Simulation summary

LiAgCrO4 (I-4), +2.4% uniaxial strain along [001]; revTPSS; strain-induced change in total energy 0.568 meV atom⁻¹; σ (uniaxial, tension positive) 0.538 GPa
H2TeAsF5 (P21); mBEEF; CBM effective mass 1.08 m₀
Ru2RhNi2Ga5 (R-3m, No. 166), uniaxial strain ε = +1% along [0001]; OFR2; V/N 12.9 Å3/atom
Cd2HgSnTe4 (P1); LDA; computed direct band gap 0.954 eV
RaIrPtO6 (P-31c, No. 163); PBEsol; net magnetic moment μ 0.11 μ_B/atom
Zr3TaSn2 (P-3m1, No. 164); r²SCAN; V/N 21.3 Å3/atom
Ru3Al2Co7 (P3m1, No. 156); PBEsol (remark: doubtful); net magnetic moment μ 0.64 μ_B/atom
IrCoIn2 (P4/mmm, No. 123); r2SCAN+SOC; DOS within ~0.2 eV of E_F 0.353 states/eV per atom; maximum atom-resolved spin moment 1.180 μB; maximum on-site orbital magnetic moment (absolute value) 0.043 μB
FeB2 (R-3m, No. 166); r²SCAN; heat of formation 0.00 eV/atom
TaRh3Co3Al (Amm2), +2.25% shear strain between [001] and [010]; LDA; DOS within ~0.2 eV of E_F 0.994 states/eV per atom
hexagonal Pd2Ge (P-62m); r2SCAN-L (remark: doubtful: it includes the strain energy of another functional's geometry); heat of formation -0.46 eV/atom
CaCoZn3 (Pm-3m, No. 221), lattice fixed to that of BaCoZn3; r²SCAN; DOS within ~0.2 eV of E_F 0.405 states/eV per atom; maximum atom-resolved spin moment 0.008 μB
Ta5Al (C2/m, No. 12), at a pressure of 3 GPa; HISS; computed E_gap 0.00 eV
Ti5Ta (P-62m, No. 189); EAM (force field); shear modulus (VRH average) 31.31 GPa; Young's modulus E in the Hill approximation 85.75 GPa; elastic constant C11 144.4 GPa; elastic constant C12 104.1 GPa; elastic constant C13 69.45 GPa; elastic constant C33 210.9 GPa
LaCoSb (I41md), on the lattice of LaCoAs; PBEsol+DMFT; computed E_gap 0.00 eV
Na8AgAuBr6 (Immm); r²SCAN; V/N 26.6 Å3/atom
CsVCl3 (P63/mmc, No. 194); r²SCAN (remark: doubtful: the run may have ended in a false, metastable or unconverged electronic or spin state); heat of formation -1.92 eV/atom
C3H9Br2IS (C2/c, No. 15), at a pressure of 2 GPa; HSE06 (remark: without LO-TO splitting); ω_max(Γ) 3221 cm-1
Ti6CSe2 (C2/m, No. 12); PET-OMat-S (machine-learned potential); heat of formation -0.78 eV/atom
ZrTiTa2N4 (Pmm2, No. 25), -2% (001) biaxial strain; r²SCAN; lattice parameter a 2.946 Å; unit-cell parameter b 5.352 Å; c-axis length 5.295 Å; theoretical density 11.08 g/cm3; mean nearest-neighbour distance 2.164 Å; minimum first-shell coordination distance d_min of Ti 2.158 Å
InCuSSe (C2/m, No. 12); PET-OMAD-S (machine-learned potential); V/N 21.3 Å3/atom
LaY2Zn6Al6 (Fmmm, No. 69); PBEsol; heat of formation -0.44 eV/atom
Mo4Co3Pt3 (P3m1, No. 156); r²SCAN; V/N 14.4 Å3/atom
SrW2O6 (P-31m, No. 162); r²SCAN; V/N 14.3 Å3/atom
LaHg2Cd (Fm-3m, No. 225); PBEsol; shear modulus (VRH average) 20.45 GPa; Young's modulus E in the Hill approximation 55.82 GPa; elastic constant C11 89.63 GPa; elastic constant C12 58.34 GPa; elastic constant C44 24.47 GPa; VRH Poisson's ratio 0.365
KCd2Hg2Sb3 (R-3m, No. 166); PBEsol; computed E_gap 0.00 eV
Cd2Zn4S5Te (P3), -3% biaxial strain in the (0001) plane; evGW0@r2SCAN; computed direct band gap 2.916 eV
K2InH5 (P4/mmm, No. 123); PBEsol (remark: without LO-TO splitting); ω_max(Γ) 1437 cm-1
BaS (Pm-3m); GLLB-SC; CBM effective mass 0.40 m₀
LuBiH2O2S2 (Pm); LAK (remark: doubtful: it includes the strain energy of another functional's geometry); heat of formation -1.55 eV/atom
PtCu3 (Pmm2); HSE06; DOS within ~0.2 eV of E_F 0.219 states/eV per atom
Sn5S4Se6 (C2/m, No. 12); r2SCAN+D3(BJ); mean distance d_avg of the 6 nearest atoms from the Sn site 2.655 Å